DFT results

When neutral antisite Ca on the Al sublattice (site 3 of 3) in Ca2PtPd3Al4 (space group P-4m2, no. 115) (cell size N_atoms = 40) is calculated with HSE06, the density of states within about 0.4 eV of the Fermi level is 0.368 states/eV per atom. When Zr2Ir3In2 (space group R-3m, no. 166) is calculated with GGA-PBEsol, the density of states within about 0.4 eV of the Fermi level is 0.351 states/eV per atom. When a Pt-on-Co substitution in Zr2CoNiSb2 (space group Fdd2, no. 43) (on 1 of 4 sublattice sites) is calculated with r²SCAN, the density of states within about 0.4 eV of the Fermi level is 0.503 states/eV per atom. When a neutral K interstitial in KBaTa2O6 (space group Fm-3m) (30-atom cell) is calculated with r²SCAN, the density of states within about 0.4 eV of the Fermi level is 0.186 states/eV per atom. When a Cd-on-Mo substitution in TaMoN (space group P4/nmm, no. 129) (on 1 of 8 sublattice sites) is calculated with r2SCAN+SOC, the density of states within about 0.4 eV of the Fermi level is 0.344 states/eV per atom. We ran HSE06 on Sc2HfGa5 (space group I4mm, no. 107) and found that its density of states within about 0.4 eV of the Fermi level is 0.342 states/eV per atom. We ran GGA-PBEsol on neutral antisite vanadium on the Ge sublattice (6-fold site) in V10Ge7 (space group P-31m, no. 162) (cell size N_atoms = 34) and found that its density of states within about 0.4 eV of the Fermi level is 0.816 states/eV per atom. We ran HSE06 on a neutral Rh vacancy (site 2 of 2) in IrRh2Zn (space group I-4m2) (32-atom cell) (remark: doubtful: the average over energy may be far from the value at the Fermi level itself, and can even change the other way) and found that its density of states within about 0.4 eV of the Fermi level is 0.640 states/eV per atom. When ordered ZrTe0.5Se0.5 (space group Amm2, no. 38) is calculated with r²SCAN, the density of states within about 0.4 eV of the Fermi level is 0.438 states/eV per atom, the shear modulus (Hill average) is 63.65 GPa, the Young's modulus (Hill average) is 159.2 GPa, the energy of mixing from ZrTe and ZrSe in the P63/mmc structure is 38.78 meV/atom, the Poisson's ratio (Hill average) is 0.251 and the longitudinal speed of sound in a polycrystal is 5.120 km/s. When the neutral O self-interstitial in IrGaO4 (space group I41md, no. 109) (cell size N_atoms = 24) is calculated with MS-PBEl, the density of states within about 0.4 eV of the Fermi level is 0.423 states/eV per atom. When HfTiAs (space group I4/mmm, no. 139) is calculated with r²SCAN, the density of states within about 0.4 eV of the Fermi level is 0.511 states/eV per atom, the shear modulus (Hill average) is 76.48 GPa, the Young's modulus (Hill average) is 196.4 GPa, the elastic constant C11 is 221.0 GPa, the elastic constant C12 is 131.8 GPa and the elastic constant C13 is 94.88 GPa. When beta-Ti3Au (space group Pm-3n, no. 223) is calculated with AM05, the density of states within about 0.4 eV of the Fermi level is 1.138 states/eV per atom.